At the harmonic transition-state theory on rev-vdW-DF2 level, Al(CH₃CH(CH₂)CH₃)2 → Al(CH₃CH(CH₂)CH₃) + CH₃CH(CH₂)CH₃ (all species adsorbed, CoAl(110), Al/Co termination) (remark: this method missed its lab check on barriers) shows a log10 of the forward rate constant in s⁻¹ (200 °C) of 10.0, a log10 of the forward rate constant in s⁻¹ (300 °C) of 10.6, a log10 of the forward rate constant in s⁻¹ (400 °C) of 10.9 and a log10 of the backward rate constant in s⁻¹ (300 °C, per site at unit coverages) of 7.3.
At the harmonic transition-state theory on rev-vdW-DF2 level, the decomposition of chemisorbed or physisorbed CH₃CH(CH₃)NC(CH₂)NC(CH₃)CH₃ to surface-bound CH₃CH(CH₂)NC(CH₂)NC(CH₃)CH₃ and H on Ni/Si-terminated NiSi(111) (remark: this method missed its lab check on barriers) shows a log10 of the forward rate constant in s⁻¹ (200 °C) of -4.2, a log10 of the forward rate constant in s⁻¹ (300 °C) of -1.2 and a log10 of the forward rate constant in s⁻¹ (400 °C) of 0.9.
At the harmonic transition-state theory on r2SCAN+rVV10//rev-vdW-DF2 level, the reaction Ru(acac)3* → Ru(acac)2* + acac* on Ru(0001) precovered with 3.8 NH per nm² (1.59 nm² cell, acac: acetylacetonate) (remark: the same calculation in rev-vdW-DF2 missed its lab check on clean surfaces' barriers; the barrier may be too high, as the path starts above the reactants' lowest state; DFT didn't follow the whole path; may be too fast, as any rise to the separated fragments isn't counted) shows a log10 of the forward rate constant in s⁻¹ (200 °C) of 6.2, a log10 of the forward rate constant in s⁻¹ (300 °C) of 7.3 and a log10 of the forward rate constant in s⁻¹ (400 °C) of 8.0.
According to harmonic transition-state theory on r2SCAN+rVV10//rev-vdW-DF2, the reaction CH3C(CH2)CH3* → CH3C(CH2)CH2* + H* on Al-terminated RuAl(100) (remark: the same calculation in rev-vdW-DF2 missed its lab check on barriers) has a log10 of the forward rate constant in s⁻¹ (200 °C) of 1.5, a log10 of the forward rate constant in s⁻¹ (300 °C) of 3.5, a log10 of the forward rate constant in s⁻¹ (400 °C) of 4.9, a log10 of the backward rate constant in s⁻¹ (300 °C, per site at unit coverages) of 0.6 and a log10 of the reaction probability per collision from the gas (300 °C) of -8.1.
At the harmonic transition-state theory on rev-vdW-DF2 level, the reaction MoCp(CO)* → Mo(Cp)* + CO* on Mo(110) (remark: this method missed its lab check on barriers; close to its periodic image, so may depend on the cell's size) shows a log10 of the forward rate constant in s⁻¹ (200 °C) of 1.7, a log10 of the forward rate constant in s⁻¹ (300 °C) of 3.9 and a log10 of the forward rate constant in s⁻¹ (400 °C) of 5.5.
At the harmonic transition-state theory on r2SCAN+rVV10//rev-vdW-DF2 level, the reaction AlH(CH3)2Br* → Al(CH3)2Br* + H* on Al-terminated γ-TiAl(110) (remark: the same calculation in rev-vdW-DF2 missed its lab check on barriers; a bond is so stretched that an adsorbate may be little more than its pieces; the saddle has no imaginary mode on a rigid slab; the slab's lower magnetic state isn't used) shows a log10 of the forward rate constant in s⁻¹ (200 °C) of 12.1, a log10 of the forward rate constant in s⁻¹ (300 °C) of 12.1 and a log10 of the forward rate constant in s⁻¹ (400 °C) of 12.1.
At the harmonic transition-state theory on rev-vdW-DF2 level, the reaction Al(CH3)(Cp)* → Al(CH3)* + (Cp)* on Al/Rh-terminated RhAl(110) (remark: this method missed its lab check on barriers) shows a log10 of the forward rate constant in s⁻¹ (200 °C) of 10.5, a log10 of the forward rate constant in s⁻¹ (300 °C) of 11.0, a log10 of the forward rate constant in s⁻¹ (400 °C) of 11.4 and a log10 of the backward rate constant in s⁻¹ (300 °C, per site at unit coverages) of 9.5.
At the harmonic transition-state theory on r2SCAN+rVV10//rev-vdW-DF2 level, the dissociation of adsorbed SiCl₃OH into adsorbed SiCl₃ and OH on the Si-terminated (112) surface of tetragonal WSi₂ (remark: the same calculation in rev-vdW-DF2 missed its lab check on barriers; the saddle is mainly another motion than the bond's breaking) shows a log10 of the forward rate constant in s⁻¹ (200 °C) of 3.5, a log10 of the forward rate constant in s⁻¹ (300 °C) of 5.0, a log10 of the forward rate constant in s⁻¹ (400 °C) of 6.0, a log10 of the backward rate constant in s⁻¹ (300 °C, per site at unit coverages) of -5.2 and a log10 of the reaction probability per collision from the gas (300 °C) of -7.1.
According to harmonic transition-state theory on r2SCAN+rVV10//rev-vdW-DF2, the reaction IrF6* + Si* → IrF5* + SiF* on Si-terminated IrSi(011) (axes b < a < c) (remark: the same calculation in rev-vdW-DF2 missed its lab check on barriers; the path may rise further; only an estimate, as no saddle converged; further bonds break past the saddle) has a log10 of the forward rate constant in s⁻¹ (200 °C, per site at unit coverages) of 7.9, a log10 of the forward rate constant in s⁻¹ (300 °C, per site at unit coverages) of 8.7, a log10 of the forward rate constant in s⁻¹ (400 °C, per site at unit coverages) of 9.3 and a log10 of the backward rate constant in s⁻¹ (300 °C, per site at unit coverages) of -14.5.
At the harmonic transition-state theory on RPBE//rev-vdW-DF2 level, the reaction Rh(CH2CHCHCH2)(Cp)* + O* → Rh(CH2CHCCH2)(Cp)* + OH* on Rh(211) shows a log10 of the forward rate constant in s⁻¹ (200 °C, per site at unit coverages) of -1.4, a log10 of the forward rate constant in s⁻¹ (300 °C, per site at unit coverages) of 1.0, a log10 of the forward rate constant in s⁻¹ (400 °C, per site at unit coverages) of 2.7 and a log10 of the backward rate constant in s⁻¹ (300 °C, per site at unit coverages) of -5.9.
At the harmonic transition-state theory on RPBE//rev-vdW-DF2 level, the reaction CH3NH2* → CH3NH* + H* on Si-terminated tetragonal MoSi2(112) shows a log10 of the forward rate constant in s⁻¹ (200 °C) of 4.2, a log10 of the forward rate constant in s⁻¹ (300 °C) of 5.7, a log10 of the forward rate constant in s⁻¹ (400 °C) of 6.7, a log10 of the backward rate constant in s⁻¹ (300 °C, per site at unit coverages) of -0.6 and a log10 of the reaction probability per collision from the gas (300 °C) of -5.3.
At the harmonic transition-state theory on r2SCAN+rVV10//rev-vdW-DF2 level, SiHCH₃(ads) → SiCH₃(ads) + H(ads) on Ni-terminated δ-Ni₂Si(100) (axes b < a < c) (remark: the same calculation in rev-vdW-DF2 missed its lab check on barriers) shows a log10 of the forward rate constant in s⁻¹ (200 °C) of 10.3, a log10 of the forward rate constant in s⁻¹ (300 °C) of 10.9, a log10 of the forward rate constant in s⁻¹ (400 °C) of 11.3 and a log10 of the backward rate constant in s⁻¹ (300 °C, per site at unit coverages) of 11.2.
At the harmonic transition-state theory on optB88-vdW//rev-vdW-DF2 level, the reaction Si2* → 2 Si* on Si-terminated NiSi2(111) (remark: the same calculation in rev-vdW-DF2 missed its lab check on barriers; an adsorbate's atoms are at most weakly bonded to each other) shows a log10 of the forward rate constant in s⁻¹ (200 °C) of 12.3, a log10 of the forward rate constant in s⁻¹ (300 °C) of 12.3 and a log10 of the forward rate constant in s⁻¹ (400 °C) of 12.3.
At the harmonic transition-state theory on optB88-vdW//rev-vdW-DF2 level, the reaction (EtCp)* → cyclo[C(CHCH3)CHCHCHCH]* + H* on Si-terminated CoSi2(111) (remark: the same calculation in rev-vdW-DF2 missed its lab check on barriers; the barrier may be too low, as DFT didn't follow the whole path) shows a log10 of the forward rate constant in s⁻¹ (200 °C) of 3.9, a log10 of the forward rate constant in s⁻¹ (300 °C) of 5.4, a log10 of the forward rate constant in s⁻¹ (400 °C) of 6.5 and a log10 of the backward rate constant in s⁻¹ (300 °C, per site at unit coverages) of 4.3.
According to harmonic transition-state theory on RPBE//rev-vdW-DF2, CCHNC(ads) → CHC(ads) + CN(ads) on Ni(111) has a log10 of the forward rate constant in s⁻¹ (200 °C) of 0.9, a log10 of the forward rate constant in s⁻¹ (300 °C) of 3.2, a log10 of the forward rate constant in s⁻¹ (400 °C) of 4.8 and a log10 of the backward rate constant in s⁻¹ (300 °C, per site at unit coverages) of 3.8.
According to harmonic transition-state theory on RPBE//rev-vdW-DF2, CHCHCC(ads) → CHCC(ads) + CH(ads) on Cu(111) has a log10 of the forward rate constant in s⁻¹ (200 °C) of -8.1, a log10 of the forward rate constant in s⁻¹ (300 °C) of -4.5, a log10 of the forward rate constant in s⁻¹ (400 °C) of -1.9 and a log10 of the backward rate constant in s⁻¹ (300 °C, per site at unit coverages) of 9.4.
According to harmonic transition-state theory on RPBE//rev-vdW-DF2, the breakup of surface-bound SiHBr into surface-bound SiBr and H fragments on (021)-oriented, Si-terminated C49 TiSi₂ (crystal axes chosen so that a < c < b) has a log10 of the forward rate constant in s⁻¹ (200 °C) of 10.6, a log10 of the forward rate constant in s⁻¹ (300 °C) of 11.1, a log10 of the forward rate constant in s⁻¹ (400 °C) of 11.4 and a log10 of the backward rate constant in s⁻¹ (300 °C, per site at unit coverages) of 6.9.
According to harmonic transition-state theory on optB88-vdW//rev-vdW-DF2, the reaction Ti(N(CH3)2)2(NH)Cl* → Ti(N(CH3)2)2(NH)* + Cl* on N/Ti-terminated TiN(100) (remark: the same calculation in rev-vdW-DF2 missed its lab check on barriers) has a log10 of the forward rate constant in s⁻¹ (200 °C) of 2.3, a log10 of the forward rate constant in s⁻¹ (300 °C) of 4.3, a log10 of the forward rate constant in s⁻¹ (400 °C) of 5.7 and a log10 of the backward rate constant in s⁻¹ (300 °C, per site at unit coverages) of 9.6.
According to harmonic transition-state theory on r2SCAN+rVV10//rev-vdW-DF2, ligand dissociation (Al(CH₃CH(CH₂)CH₃)3Cl* → Al(CH₃CH(CH₂)CH₃)2Cl* + CH₃CH(CH₂)CH₃*) on the Al/Ir termination of IrAl(110) (remark: the same calculation in rev-vdW-DF2 missed its lab check on barriers; a bond is so stretched that an adsorbate may be little more than its pieces; the path may not begin at the reactant's pose; DFT didn't follow the whole path) has a log10 of the forward rate constant in s⁻¹ (200 °C) of 11.8, a log10 of the forward rate constant in s⁻¹ (300 °C) of 12.0 and a log10 of the forward rate constant in s⁻¹ (400 °C) of 12.1.
At the harmonic transition-state theory on RPBE//rev-vdW-DF2 level, the reaction Mo(NH3)Br2* → Mo(HBr)(NH2)Br* on Mo/N-terminated β-Mo2N(001) shows a log10 of the forward rate constant in s⁻¹ (200 °C) of -5.1, a log10 of the forward rate constant in s⁻¹ (300 °C) of -2.0, a log10 of the forward rate constant in s⁻¹ (400 °C) of 0.2 and a log10 of the backward rate constant in s⁻¹ (300 °C) of 9.2.
According to harmonic transition-state theory on r2SCAN+rVV10//rev-vdW-DF2, the reaction Ta(N(CH3)2)3(NH2)* → Ta(N(CH3)2)2(NH2)* + N(CH3)2* on N-terminated ε-TaN(10-11) (remark: the same calculation in rev-vdW-DF2 missed its lab check on barriers) has a log10 of the forward rate constant in s⁻¹ (200 °C) of 7.0, a log10 of the forward rate constant in s⁻¹ (300 °C) of 8.2, a log10 of the forward rate constant in s⁻¹ (400 °C) of 9.1 and a log10 of the backward rate constant in s⁻¹ (300 °C, per site at unit coverages) of 1.3.
According to harmonic transition-state theory on optB88-vdW//rev-vdW-DF2, the loss of one Cl atom from adsorbed BCl₃ to the Ir(111) surface, leaving BCl₂* and Cl* (remark: the same calculation in rev-vdW-DF2 missed its lab check on barriers) has a log10 of the forward rate constant in s⁻¹ (200 °C) of 12.1, a log10 of the forward rate constant in s⁻¹ (300 °C) of 12.2, a log10 of the forward rate constant in s⁻¹ (400 °C) of 12.4, a log10 of the backward rate constant in s⁻¹ (300 °C, per site at unit coverages) of 7.9 and a log10 of the reaction probability per collision from the gas (300 °C) of 0.0.
According to harmonic transition-state theory on r2SCAN+rVV10//rev-vdW-DF2, the loss of one Cl atom from adsorbed BCl₃ to the Co(0001) surface, leaving BCl₂* and Cl* (remark: the same calculation in rev-vdW-DF2 missed its lab check on barriers) has a log10 of the forward rate constant in s⁻¹ (200 °C) of 12.3, a log10 of the forward rate constant in s⁻¹ (300 °C) of 12.4, a log10 of the forward rate constant in s⁻¹ (400 °C) of 12.4, a log10 of the backward rate constant in s⁻¹ (300 °C, per site at unit coverages) of 6.7 and a log10 of the reaction probability per collision from the gas (300 °C) of 0.0.
According to harmonic transition-state theory on optB88-vdW//rev-vdW-DF2, the reaction AlCpCl2* → AlCpCl* + Cl* on Al-terminated Al3Ta(110) (remark: the same calculation in rev-vdW-DF2 missed its lab check on barriers) has a log10 of the forward rate constant in s⁻¹ (200 °C) of 8.4, a log10 of the forward rate constant in s⁻¹ (300 °C) of 9.2, a log10 of the forward rate constant in s⁻¹ (400 °C) of 9.8, a log10 of the backward rate constant in s⁻¹ (300 °C, per site at unit coverages) of 12.8 and a log10 of the reaction probability per collision from the gas (300 °C) of 0.0.
According to harmonic transition-state theory on optB88-vdW//rev-vdW-DF2, the reaction RuCl2(CO)* → RuCl2* + CO* on Ru/Si-terminated CsCl-type RuSi(110) (remark: the same calculation in rev-vdW-DF2 missed its lab check on barriers) has a log10 of the forward rate constant in s⁻¹ (200 °C) of 2.3, a log10 of the forward rate constant in s⁻¹ (300 °C) of 4.1, a log10 of the forward rate constant in s⁻¹ (400 °C) of 5.4 and a log10 of the backward rate constant in s⁻¹ (300 °C, per site at unit coverages) of 2.3.
According to harmonic transition-state theory on RPBE//rev-vdW-DF2, Al(CH₃CH(CH₂)CH₃)(acac)_ads → Al(CH₃CH(CH₂)CH₃)_ads + acac_ads on a NiAl(110) slab with a mixed Al/Ni surface layer (acac: acetylacetonate) (remark: DFT didn't follow the whole path) has a log10 of the forward rate constant in s⁻¹ (200 °C) of 1.0, a log10 of the forward rate constant in s⁻¹ (300 °C) of 3.0, a log10 of the forward rate constant in s⁻¹ (400 °C) of 4.4 and a log10 of the backward rate constant in s⁻¹ (300 °C, per site at unit coverages) of 8.8.
At the harmonic transition-state theory on optB88-vdW//rev-vdW-DF2 level, the surface reaction SiF₄* → SiF₃* + F* on the Si-terminated MnP-type RhSi(011) surface (axes b < a < c) (remark: the same calculation in rev-vdW-DF2 missed its lab check on barriers) shows a log10 of the forward rate constant in s⁻¹ (200 °C) of 4.2, a log10 of the forward rate constant in s⁻¹ (300 °C) of 5.6, a log10 of the forward rate constant in s⁻¹ (400 °C) of 6.5, a log10 of the backward rate constant in s⁻¹ (300 °C, per site at unit coverages) of -2.7 and a log10 of the reaction probability per collision from the gas (300 °C) of -6.8.